DFT results

With r²SCAN, we obtain for triclinic Al2Ge2O7 in P-1, triclinic a density of 5.18 g/cm^3, an E_hull (compound itself excluded from the hull) of 33 meV atom⁻¹ and an atomisation energy per atom of 5.64 eV per atom. With r²SCAN, we obtain for Sc2Re in I4/mcm a density of 7.42 g/cm^3, an atomisation energy per atom of 5.27 eV per atom and a DOS at EF of 0.862 per eV per atom. Calculations on monoclinic AuTaSe in C2/m, monoclinic with r2SCAN+rVV10 yield a density of 13.12 g/cm^3, an E_hull (compound itself excluded from the hull) of 78 meV atom⁻¹, an atomisation energy per atom of 5.40 eV per atom and a DOS at EF of 0.44 per eV per atom. With r2SCAN+rVV10, we obtain for Al2Te3 in P21/c a density of 4.35 g/cm^3 and an atomisation energy per atom of 3.52 eV per atom. Experiment gives Al2Te3 (defect wurtzite) a density of 4.5 g/cm³. Experiment gives Al2Te3 (phase not stated) a cohesive energy of 3.36 eV per atom (heats of formation). With r²SCAN, we obtain for monoclinic MgHfMn2 in Cm, monoclinic a density of 7.23 g/cm^3, an E_hull (compound itself excluded from the hull) of 82 meV atom⁻¹, an atomisation energy per atom of 3.69 eV per atom and a DOS at EF of 0.55 per eV per atom. With r²SCAN, we obtain for KBaLaScInN4 in P4/nmm a density of 5.00 g/cm^3, an atomisation energy per atom of 4.28 eV per atom and a DOS at EF of 0.48 per eV per atom. With r²SCAN, we obtain for tetragonal Mn3Co4Ga in I4/mmm, tetragonal a density of 8.54 g/cm^3, an E_hull (compound itself excluded from the hull) of 46 meV atom⁻¹, an atomisation energy per atom of 4.09 eV per atom and a DOS at EF of 0.62 per eV per atom. Calculations on orthorhombic ThTe2 in Immm, orthorhombic with r2SCAN+rVV10 yield a density of 8.39 g/cm^3, an E_hull (compound itself excluded from the hull) of 10 meV atom⁻¹, an atomisation energy per atom of 5.16 eV per atom and a DOS at EF of 0.22 per eV per atom. Calculations on orthorhombic CsK6NaGe4Si4 in Pbca, orthorhombic with r²SCAN yield a density of 2.50 g/cm^3, an E_hull (compound itself excluded from the hull) of 5 meV atom⁻¹ and an atomisation energy per atom of 2.79 eV per atom. Calculations on GaZr2MoN5 in P3 with r²SCAN yield a density of 6.22 g/cm^3, an E_hull (compound itself excluded from the hull) of 147 meV atom⁻¹, an atomisation energy per atom of 5.95 eV per atom and a DOS at EF of 0.14 per eV per atom. With r²SCAN, we obtain for monoclinic SrCuIn5 in Cm, monoclinic a density of 6.73 g/cm^3, an E_hull (compound itself excluded from the hull) of 3 meV atom⁻¹, an atomisation energy per atom of 2.84 eV per atom and a DOS at EF of 0.28 per eV per atom. With r2SCAN+rVV10, we obtain for chalcopyrite MgSnP2 a density of 3.43 g/cm^3 and an atomisation energy per atom of 3.50 eV per atom.